## WO3 (Pbcm, #57), [100] axis strained uniaxially by -0.75%
PET-OMat-S (machine-learned potential) results
remark: doubtful
total energy per atom referenced to zero strain: 1.458 meV per atom
uniaxial stress (+ tensile, − compressive): -4.609 GPa

## ordered GaP0.4As0.4Sb0.2 (R3m, #160), (10-10) in-plane biaxial strain of +0.5%
DFT-r2SCAN results
total energy per atom referenced to zero strain: 0.581 meV per atom
⟨σ∥⟩ (tension positive): 0.792 GPa

## anatase TiO2, (001) in-plane biaxial strain of +1.6%
DFT (LDA) results
total energy per atom referenced to zero strain: 5.453 meV per atom
⟨σ∥⟩ (tension positive): 5.067 GPa

## cinnabar (HgS), (10-10) in-plane biaxial strain of -1.5%
MACE-MPA-0+D3(BJ) (machine-learned potential) results
total energy per atom referenced to zero strain: 1.812 meV per atom
⟨σ∥⟩ (tension positive): -0.835 GPa

## B2NP (P-4m2), +1.5% biaxial strain in the (110) plane
DFT-r2SCAN results
total energy per atom referenced to zero strain: 6.426 meV per atom
⟨σ∥⟩ (tension positive): 8.095 GPa

## NiCo3Rh2 (C2/m, #12), +2% [001] uniaxial strain, lateral dimensions fixed
SevenNet-l3i5 (machine-learned potential) results
total energy per atom referenced to zero strain: 4.210 meV per atom
uniaxial stress (+ tensile, − compressive): 5.458 GPa

## ordered Sc0.5Al0.5N (C2/m, #12), [100] axis strained uniaxially by +2%
PET-OMAD-S (machine-learned potential) results
total energy per atom referenced to zero strain: 5.262 meV per atom
uniaxial stress (+ tensile, − compressive): 8.603 GPa

## cubic double perovskite NbAlSr2O6, [111] axis strained uniaxially by +3%
DFT-r2SCAN results
total energy per atom referenced to zero strain: 9.917 meV per atom
uniaxial stress (+ tensile, − compressive): 8.878 GPa

## Hg6MgSe5Te2 (R3m, #160), (0001) in-plane biaxial strain of -2.4%
DFT-PBEsol results
total energy per atom referenced to zero strain: 8.751 meV per atom
⟨σ∥⟩ (tension positive): -1.946 GPa

## ordered Ba0.5Sr1.5CoPdN (Fmmm, #69), (010) in-plane biaxial strain of +0.5%
PET-MAD-S 1.6 (machine-learned potential) results
total energy per atom referenced to zero strain: 0.698 meV per atom
⟨σ∥⟩ (tension positive): 1.067 GPa

## ordered Ba0.5Ca0.5InAlTe4 (P422, #89), (001) in-plane biaxial strain of -1%
PET-MAD-S 1.6 (machine-learned potential) results
total energy per atom referenced to zero strain: 1.154 meV per atom
⟨σ∥⟩ (tension positive): -0.527 GPa

## Cu8Ag (I4/mmm, #139), +2.4% biaxial strain in (001), no Poisson relaxation
DFT-PBEsol results
total energy per atom referenced to zero strain: 13.07 meV per atom
⟨σ∥⟩ (tension positive): 7.007 GPa